Calculated properties

When neutral Ta_Si in rhombohedral TaSiC2 (space group R3m) (28 atoms per supercell, pure elements as reference) is calculated with MACE-MPA-0 (machine-learned potential), the defect formation energy is -0.1 eV.